Simulation summary

formula & symmetry & functional & remark & formation energy [eV per atom] \\
\hline
Mg2PbSiP4 & #82 & MACE-MPA-0 (machine-learned potential) & - & -0.26 \\
Pb3Ge2Se2Te3 & Imm2 & PET-MAD-S 1.6 (machine-learned potential) & - & -0.33 \\
CsO4I & #141 & DFT-r2SCAN & - & -0.78 \\
YIr4In & #216 & vdW-DF-cx & doubtful: it includes the strain energy of another functional's geometry & -0.37 \\
ZnCd2HgSe4 & Cm & r2SCAN+SOC & - & -0.64 \\
Ca2Pd3Ge & #166 & DFT-PBEsol & - & -0.80 \\
CsMgH2F & #123 & DFT-HSE06 & doubtful: it includes the strain energy of another functional's geometry & -1.22 \\
PbCl2F & #139 & MS2 & doubtful: it includes the strain energy of another functional's geometry & -1.23 \\
MgZnCdS3 & #1 & DFT-HSE06 & - & -1.10 \\
Cd4ZnO5 & #79 & MACE-MPA-0 (machine-learned potential) & - & -1.19 \\
Ba3CaFe2O9 & #164 & DFT-r2SCAN & - & -2.35 \\
La3PAs2 & #71 & DFT-r2SCAN & - & -1.84 \\
CsTlIn2Br4 & #10 & BLYP & - & -1.18 \\
Sr2SeH2 & #139 & PET-MAD-S 1.6+D3(BJ) (machine-learned potential) & - & -1.35 \\
Ga5NP3As & #44 & DFT (LDA) & doubtful: it includes the strain energy of another functional's geometry & -0.32 \\
Sc3H2FBr3I3 & #8 & vdW-DF-cx & - & -1.91 \\